Simulation summary

reaction Ru(cyclo[C(CH2CH2)CHCHCHCH])(dmpd)* → Ru(dmpd)* + cyclo[C(CH2CH2)CHCHCHCH]* on Ru(10-11), dmpd: 2,4-dimethylpentadienyl by optB88-vdW//rev-vdW-DF2 (remark: the same calculation in rev-vdW-DF2 missed its lab check) -> ETS − EIS, with the adsorbed reactant as initial state 0.24 eV
elementary step MoF4* + * → MoF3* + F* on Mo(110) by rev-vdW-DF2 (remark: this method missed its lab check) -> ETS − EIS, with the adsorbed reactant as initial state 0.51 eV